Within LC-ωPBE-D3(BJ)/SMD//B3LYP-D4 with no outer waters, the aqueous conversion of [GeCl(OH)3] (tetrahedral, singlet) to [GeCl(OH)3(H2O)] (trigonal bipyramidal, singlet) (balanced with H2O(l)) (remark: not checked against measurements) is found to have a standard Gibbs free energy change at 25 °C of 20.3 kJ/mol.
the aqueous conversion of [Fe(C2H2N3)(H2O)5]⁺ (octahedral, quintet, ligand bound by 1 ring N) to [Fe(C2H3N3)(OH)(H2O)3]⁺ (trigonal bipyramidal, quintet, ligand bound by 1 ring N, protonated at ring N) (balanced by liquid water; ligand, in any protonation state: 1,2,4-triazole) was studied in LC-ωPBE-D3(BJ)/SMD//B3LYP-D4 with no outer waters (remark: not checked against measurements), where its standard Gibbs free energy change at 25 °C equals 5.5 kJ/mol.
Within PBE0-D3(BJ)/SMD//B3LYP-D4 with no outer waters, the aqueous conversion of [In(C2H3N3)(OH)(H2O)4]²⁺ (octahedral, singlet, ligand bound by 1 ring N, protonated at ring N) to [In(C2H3N3)(OH)(H2O)5]²⁺ (pentagonal bipyramidal, singlet, ligand bound by 1 ring N, protonated at ring N) (balanced by liquid water; ligand, in any protonation state: 1,2,3-triazole) (remark: not checked against measurements) is found to have a standard Gibbs free energy change at 25 °C of 22.6 kJ/mol.
the aqueous conversion of [In(H2PO2)(H2O)5]²⁺ (octahedral, singlet, ligand bound by 1 O) to [In(H2PO2)(H2O)6]²⁺ (pentagonal bipyramidal, singlet, ligand bound by 1 O) (balanced by liquid water; ligand, in any protonation state: hypophosphite) was studied in PBE0-D3(BJ)/SMD//B3LYP-D4 with no outer waters (remark: not checked against measurements), where its standard Gibbs free energy change at 25 °C equals 28.5 kJ/mol.
the aqueous conversion of [Pb(H2PO4)(H2O)4]⁺ (roughly square pyramidal, singlet, ligand bound by 1 phosphoryl O, protonated at phosphoryl O ×2) to [Pb(H2PO4)(H2O)5]⁺ (pentagonal pyramidal, singlet, ligand bound by 1 phosphoryl O, protonated at phosphoryl O ×2) (balanced by liquid water; ligand, in any protonation state: phosphate) was studied in r2SCAN-D4/SMD//B3LYP-D4 with no outer waters (remark: not checked against measurements), where its standard Gibbs free energy change at 25 °C equals 4.0 kJ/mol.
the aqueous conversion of [Zn(NO3)2(H2O)4] (octahedral, singlet, ligand bound by 2 O) to [Zn(NO3)2(H2O)2] (octahedral, singlet, ligand bound by 4 O) (balanced by liquid water; ligand, in any protonation state: nitrate) was studied in PBE0-D3(BJ)/SMD//B3LYP-D4 with no outer waters (remark: not checked against measurements), where its standard Gibbs free energy change at 25 °C equals -1.3 kJ/mol.
Within LC-ωPBE-D3(BJ)/SMD//B3LYP-D4 with no outer waters, the aqueous conversion of [Hf(NH2O)(OH)(H2O)5]²⁺ (distorted dodecahedral, singlet, ligand bound by 1 O on N and 1 amine N) to [Hf(NH2OH)(OH)2(H2O)4]²⁺ (pentagonal bipyramidal, singlet, ligand bound by 1 O on N, protonated at amine N) (balanced by liquid water; ligand, in any protonation state: hydroxylamine) (remark: not checked against measurements) is found to have a standard Gibbs free energy change at 25 °C of -10.7 kJ/mol.
Within PBE0-D3(BJ)/SMD//B3LYP-D4 with no outer waters, the aqueous-phase transformation of octahedral [SnCl<sub>2</sub>(OH)<sub>3</sub>(H<sub>2</sub>O)]⁻ (S = 0) into trigonal bipyramidal [SnCl<sub>2</sub>(OH)<sub>3</sub>]⁻ (S = 0) (balanced with H2O(l)) (remark: not checked against measurements) is found to have a standard Gibbs free energy change at 25 °C of -6.0 kJ/mol.
the aqueous conversion of [Cd(H2O)7]²⁺ (capped trigonal prismatic, singlet) to [Cd(H2O)5]²⁺ (trigonal bipyramidal, singlet) (balanced with H2O(l)) was studied in PBE0-D3(BJ)/SMD//B3LYP-D4 with no outer waters (remark: not checked against measurements), where its standard Gibbs free energy change at 25 °C equals 2.7 kJ/mol.
the aqueous conversion of [CeF4(H2O)2]⁻ (distorted octahedral, doublet) to [CeF4(H2O)3]⁻ (capped trigonal prismatic, doublet) (balanced with H2O(l)) was studied in r2SCAN-D4/SMD//B3LYP-D4 with no outer waters (remark: not checked against measurements; Ce's f orbital was held fixed, which can move it by several kJ/mol), where its standard Gibbs free energy change at 25 °C equals 7.5 kJ/mol.
the aqueous conversion of [Ce(C4H4O6)(H2O)6]²⁺ (square antiprismatic, singlet, ligand bound by 1 alcohol O and 1 carboxyl O, protonated at alcohol O and carboxyl O) to [Ce(C4H4O6)(H2O)7]²⁺ (capped square antiprismatic, singlet, ligand bound by 1 alcohol O and 1 carboxyl O, protonated at alcohol O and carboxyl O) (balanced by liquid water; ligand, in any protonation state: L-tartrate) was studied in ωB97M-V/SMD//B3LYP-D4 with 12 explicit outer waters and a learned potential's vibrations (remark: not checked against measurements; unsure by about 10 kJ/mol), where its standard Gibbs free energy change at 25 °C equals 8.0 kJ/mol.
the aqueous conversion of [FeF2(H2O)4] (octahedral, quintet) to [FeF2(H2O)3] (square pyramidal, quintet) (balanced with H2O(l)) was studied in PBE0-D3(BJ)/SMD//B3LYP-D4 with no outer waters (remark: not checked against measurements), where its standard Gibbs free energy change at 25 °C equals -2.4 kJ/mol.